At the r²SCAN level, Pd substituting for Si (Pd_Si) in α-quartz O2Si (lowest formation energy configuration for each q) (remark: not checked against measurements) shows a relaxation volume (charge +1, Fermi level at the valence band top) of -0.2 Å³ and a relaxation volume (charge +1, Fermi level at the conduction band bottom) of 14.8 Å³. At the r2SCAN-D4//ωB97X-D3(BJ) level, the gas-phase dissociative electron attachment e⁻ + Zn(NHMe) → Zn + NHMe⁻ (remark: not checked against measurements) shows a thermochemical threshold energy at 0 K of 0.47 eV. According to transition-state theory on optB88-vdW//r2SCAN+rVV10, HfI4 adsorbed on a full inhibitor layer of ethanol (bound by EtOH + OH* → C2H5O* + H2O; 5.9 per nm²) on a-HfO2 with a surface OH coverage of 6.7 per nm² (10 Pa gas pressure, 1.19 nm² cell) (remark: not checked against measurements; one patch of a glass that a learned potential made; with estimated vibrations) has a log10 of the equilibrium fractional coverage by the intact molecule, ignoring reactions (250 °C) of -6.1. At the ωB97X-D3(BJ) level, the gas-phase reaction HfCpCl3 + B(OH)(OSiH3)2 → Hf(OB(OSiH3)2)Cl3 + CpH (second reactant: a molecular model of boron's hydroxyl; surface modeled: silica) shows a Hf-O distance (new bond in the first product) of 1.91 Å, a Hf-O Mayer bond order (new bond in the first product) of 1.10, a Hirshfeld charge on the Hf in the first product of 0.72 e, a H-C distance (new bond in the second product) of 1.11 Å and a H-C Mayer bond order (new bond in the second product) of 0.92. According to r2SCAN+rVV10, octafluorocyclobutane adsorbed on bare Rh(111) (intact molecule, surface coverage 1.01 nm^-2) has a shortest nonbonded distance from adsorbate F to surface Rh of 3.00 Å and a largest change in C-F bond length on adsorption of 0.011 Å. At the optB88-vdW//rev-vdW-DF2 level, Mo(H2O)N adsorbed on Mo/N-terminated β-Mo2N(001) (remark: the same calculation in rev-vdW-DF2 missed its lab check) shows a formation energy (against Mo(s), NH3(g), H2O(g) and H2(g)) of 0.07 eV. At the B2GP-PLYP-D3(BJ)//ωB97X-D3(BJ) level, the gas-phase dissociative electron attachment e⁻ + Nb(O)Me3 → NbMe3⁻ + O (remark: not checked against measurements) shows a thermochemical threshold energy at 0 K of 7.63 eV. According to PBE0-D3(BJ)//ωB97X-D3(BJ), the Ga(NH2)2⁺ + NH2⁻ channel in the electron-impact ion-pair dissociation of gas-phase Ga(NH2)3 (remark: not checked against measurements) has a thermochemical threshold energy at 0 K of 9.76 eV. According to r2SCAN+rVV10, a top Pb atom (originally bonded to 7 F) on β-PbF2 (111) surface (in-plane supercell area: 1.35 nm2) has a Bader charge of the Pb atom of 1.61 e and a length of the Pb atom's shortest bond to the surface of 2.46 Å. According to r2SCAN+rVV10//rev-vdW-DF2, V6O13 in C2/m (remark: open d shells are described poorly without a U; only collinear orders in a small cell were searched) has a net magnetic moment per formula unit of 4 μB and a largest atomic moment of 0.95 μB. According to r²SCAN, GaAs (F-43m) with Te on 3.12% of the As sites (6.9×10²⁰ cm⁻³) (periodic array of neutral dopants, at the undoped r2SCAN lattice, no spin-orbit coupling) (remark: not checked against measurements) has a shift of the valence band edge on doping (aligned at the host's cores) of -0.054 eV, a spectral weight kept by the valence band edge of 99 %, a share of the valence band edge on Te of 2.9 %, a shift of the conduction band edge on doping (aligned at the host's cores) of -0.026 eV, a spectral weight kept by the conduction band edge of 98 % and a share of the conduction band edge on Te of 0.7 %. According to r2SCAN-D4//ωB97X-D3(BJ), the gas-phase dissociation As(OMe)3 → As(OMe)2 + OCH3 (remark: not checked against measurements) has a bond dissociation energy at 0 K of 3.10 eV. According to r²SCAN, the CsCl-type NiAl Σ3 (112)[1-10] symmetric tilt boundary with Mg replacing Al (GB solute coverage = 1.24 atoms nm⁻²) (remark: not checked against measurements) has a segregation energy from the same sort of site in bulk NiAl (negative if bound) (most stable site) of -0.11 eV. According to LAK on r2SCAN geometries, heavily Sn-doped 4H-SiC (P6_3mc) with 6.25% substitution on the C sublattice (3.0×10²¹ cm⁻³) (ordered array of neutral impurities on hexagonal (h) sites, 4 nearest-neighbor Si, pure host's r2SCAN lattice, local symmetry 3m, spin-orbit coupling neglected) (remark: not checked against measurements; another form is close in energy, and other methods may prefer it; the doped cell is a semimetal) has a calculated mean energy of the lowest impurity band in the gap (above the valence band edge) of 0.07 eV, a calculated bottom of the lowest impurity band in the gap (above the valence band edge) of -0.43 eV, a calculated top of the lowest impurity band in the gap (above the valence band edge) of 0.50 eV, a filling of the lowest impurity band in the gap of 100 %, a share on Sn of the lowest impurity band in the gap of 19 % and a share on Sn's neighbors of the lowest impurity band in the gap of 23 %. According to GGA-PBEsol, rock salt Al0.75Sc0.25N with Ga on 50% of the cation sites (stress-free, one quasi-random Ga24Sc12Al12N48 cell) has a lattice constant a of 4.253 Å. At the transition-state theory on rev-vdW-DF2//r2SCAN+rVV10 level, the reaction Ru(EtCp)2 → C14H17Ru* + H* (by C-H scission; Ru(EtCp)2 = bis(ethylcyclopentadienyl)ruthenium) at a full inhibitor layer of ethanol (bound by EtOH → C2H5O* + ½ H2; 6.7 per nm²), less one molecule per cell, on W (110), bare (10 Pa gas pressure, 1.48 nm² cell) (remark: not checked against measurements; assumes that the H is carried off; the reference layer relaxed to a lower form; with estimated vibrations) shows a log10 of the net rate per site in s⁻¹, ignoring competing reactions (150 °C) of -11.7, a log10 of the net rate per site in s⁻¹, ignoring competing reactions (250 °C) of -9.8 and a log10 of the net rate per site in s⁻¹, ignoring competing reactions (350 °C) of -8.5. According to r2SCAN+rVV10, a full inhibitor layer of acetylacetone (enol) (bound by Hacac + OH* → C5H7O2* + H2O) on model Ru native oxide: disordered RuO2 overlayer on Ru(0001), 3.8 OH per nm² (in-plane cell area 1.57 nm², areal density of 2.5 molecules/nm²) (remark: one patch of a glass that a learned potential made; sensitive to the site) has a mean length of the O-Ru bonds to the surface of 2.07 Å, a mean Bader charge of a molecule's largest adsorbed fragment of -0.52 e and a change in the cell's dipole moment from the uninhibited surface (positive if its positive end points outward) of 1.39 e Å. According to transition-state theory on ωB97M-V//r2SCAN+rVV10, the reaction SnCl4(g) + H* → SnCl3* + HCl(g) (exchange with a surface group; the two bonds swap partners) at a surface Ge atom next to Si on H-covered Si(001)-2×1 (2.36 nm² cell) (remark: not checked against measurements; a lower path may exist) has a log10 of the rate constant of crossing the barrier in s⁻¹ (from the adsorbed state, 800 °C) of 5.8 and a log10 of the rate constant of crossing the barrier in s⁻¹ (from the adsorbed state, 1000 °C) of 7.0. At the optB88-vdW//rev-vdW-DF2 level, the bond-breaking step SiH4* → SiH3* + H* on oxygen-precovered molybdenum (110), 10.7 O nm⁻² (periodic surface cell of 1.12 square nanometres) (remark: not checked against measurements; an adsorbed state may be short-lived; it may split as it lands; the layer rearranges into a lower form than its reference; the layer rearranges into a higher form than its reference, and a lower one may exist; the layer has a lower arrangement that the search missed) shows a reaction energy (each species adsorbed separately) of -0.74 eV. At the PW6B95-D3(BJ)//ωB97X-D3(BJ) level, the gas-phase ligand exchange CuCl + Al(N(CH3)2)3 → Cu(N(CH3)2) + Al(N(CH3)2)2Cl (remark: not checked against measurements) shows a reaction enthalpy at 298 K of 66.2 kJ/mol. According to PBE0-D3(BJ)//ωB97X-D3(BJ), O⁻ production by DEA to gas-phase CoOF2 with CoF2 as the neutral fragment (remark: not checked against measurements) has a thermochemical threshold energy at 0 K of 0.31 eV. At the LAK on r2SCAN geometries level, 4H-SiC (P63mc) with Sb on 6.25% of the Si sites (3.0×10²¹ cm⁻³) (periodic array of neutral dopants, site beside 4 C (quasi-cubic), at the undoped r2SCAN lattice, site symmetry 3m, no spin-orbit coupling) (remark: not checked against measurements; another form is close in energy, and other methods may prefer it) shows a Fermi level above the conduction band edge (undoped host with as many electrons in jellium) of 0.541 eV. According to r²SCAN, an O atom (bonded to 4 In; 3.93 Å from the defect) at an O vacancy holding one H (charge +1; as H on metal; the missing O was bonded to 1 In and 2 Ga; nearest metals Ga at 1.8 Å, In at 2.3 Å, Ga at 2.7 Å, In at 3.6 Å and In at 3.6 Å) in non-crystalline In–Ga–Zn oxide with [In]:[Ga]:[Zn] = 4:1:1 (remark: not checked against measurements; a learned potential made the glass; without the cell's charged background, about 0.2 eV higher per unit of positive charge; with the core hole its sign may differ) has an initial-state O 1s binding-energy shift (relative to its element's mean in the defect-free film) of 0.38 eV and an initial-state O 1s binding-energy shift (relative to the same atom without the defect) of -0.06 eV. According to ωB97M-V//ωB97X-D3(BJ), the exit-channel complex of the gas-phase NbF5 + SiH2Cl2 → NbClF4 + SiH2ClF ligand exchange (singlet spin state) (remark: not checked against measurements) has an enthalpy at 298 K relative to the separated reactants of -43.6 kJ/mol.